{"compound": "intermetallic V6RhCu", "space_group": "Pm-3", "system": "neutral oxygen interstitial (O_{i}), 32-atom cell, μ_i = μ_i(pure element)", "method": "DFT (r2SCAN)", "ΔE_f [eV]": -1.63}
{"compound": "calcium copper oxide CaCuO2", "space_group": "P4/mmm", "system": "neutral lithium interstitial (Li_{i}), 32-atom cell, μ_i = μ_i(pure element)", "method": "DFT (LDA)", "remark": "doubtful: it includes the strain energy of another functional's geometry", "ΔE_f [eV]": -0.55}
{"compound": "As2Ga2In5P5", "space_group": "Cm", "system": "neutral arsenic vacancy (V_{As}) (next to 3 Ga and 1 In), 42-atom cell, μ_i = μ_i(pure element)", "method": "r2SCAN+D3(BJ)-ATM", "remark": "doubtful: it includes the strain energy of another functional's geometry", "ΔE_f [eV]": 3.51}
{"compound": "Mg3Zn5S8", "space_group": "P3m1", "system": "neutral S interstitial, 48-atom cell, from the pure elements", "method": "r2SCAN+rVV10", "ΔE_f [eV]": 1.62}
{"compound": "CdAl2SnO6", "space_group": "R3", "system": "neutral Sn vacancy, 40-atom cell, from the pure elements", "method": "hybrid DFT (HSE06)", "remark": "doubtful: it includes the strain energy of another functional's geometry", "ΔE_f [eV]": 10.86}
{"compound": "CaPtGa", "space_group": "P-6m2", "system": "neutral Pt-on-Ga antisite, 36-atom cell, from the pure elements", "method": "r2SCAN-L", "remark": "doubtful: it includes the strain energy of another functional's geometry", "ΔE_f [eV]": 0.03}
{"compound": "Na2O6SiTe", "space_group": "R3", "system": "neutral tellurium vacancy (V_{Te}), 40-atom cell, μ_i = μ_i(pure element)", "method": "TM", "remark": "doubtful: it includes the strain energy of another functional's geometry", "ΔE_f [eV]": 12.04}
{"compound": "yttrium scandium hafnium nitride YSc2Hf3N6", "space_group": "C2/m", "system": "neutral hafnium vacancy (V_{Hf}) (site 2 of 2), 36-atom cell, μ_i = μ_i(pure element)", "method": "MACE-MPA-0 (machine-learned potential)", "ΔE_f [eV]": 3.26}
{"compound": "Nb10Si6C", "space_group": "P-31m", "system": "neutral Nb vacancy (site 3 of 3), 34-atom cell, from the pure elements", "method": "DFT (LDA)", "remark": "doubtful: it includes the strain energy of another functional's geometry", "ΔE_f [eV]": 3.93}
{"compound": "titanium silicide Ti2Si", "space_group": "P31m", "system": "neutral titanium vacancy (V_{Ti}) (11-fold site), silicon-rich, 27 atoms/cell", "method": "PET-OMat-S (machine-learned potential)", "ΔE_f [eV]": 2.51}
{"compound": "CoAl3", "space_group": "P63/mmc", "system": "neutral Al-on-Co antisite, 32-atom cell, Al-rich", "method": "OFR2", "remark": "doubtful: it includes the strain energy of another functional's geometry", "ΔE_f [eV]": 2.34}
{"compound": "MgCuAs", "space_group": "Pnma", "system": "neutral Mg vacancy (8-fold site), 48-atom cell, from the pure elements", "method": "DFT (r2SCAN)", "remark": "doubtful", "ΔE_f [eV]": 1.04}